Calculated properties

At the r2SCAN+rVV10 level, a polar o-phase (Pca21) ZrO2 (111) film with 5 layers of metal ions and vacuum on both sides (c as the polar axis, uptake of 2 H2O per surface in a 46 Å² cell) (remark: not checked against measurements; it may have no barrier to the lower form; sensitive to the arrangement of H; only metastable; the k-mesh can miss a band edge) shows an ionization potential of the positively poled surface of 5.87 eV, an IP on the negative side of the polarization of 7.15 eV, a χ (P⁺ surface) of 2.43 eV, an electron affinity of the negative polar surface of 3.71 eV and a calculated electronic band gap (counting any surface states) of 3.44 eV. At the r2SCAN+rVV10 level, a polar o-phase (Pca21) HfO2 (011) film with 8 layers of metal ions and vacuum on both sides (polar axis c, with 1 × (O²⁻ added on the positive face and O²⁻ taken off on the negative face) per 37 Å² cell) (remark: not checked against measurements; it may have no barrier to the lower form; only metastable; the k-mesh can miss a band edge) shows an ionization potential of the positively poled surface of 6.93 eV, an IP on the negative side of the polarization of 5.26 eV, a χ (P⁺ surface) of 3.37 eV, an electron affinity of the negative polar surface of 1.69 eV and a calculated electronic band gap (counting any surface states) of 3.57 eV. At the one-shot HSE06 on r2SCAN+rVV10 orbitals and geometries level, a polar o-phase (Pca21) Hf0.5Zr0.5O2 (100) film with 7 layers of metal ions and vacuum on both sides (adsorbate-free, polar along c, Hf and Zr ordered in alternate layers) (remark: not checked against measurements; the k-mesh can miss a band edge) shows an ionization potential of the positively poled surface of 8.11 eV, an IP on the negative side of the polarization of 8.36 eV, a χ (P⁺ surface) of 3.05 eV, an electron affinity of the negative polar surface of 3.29 eV and a calculated electronic band gap (counting any surface states) of 5.06 eV.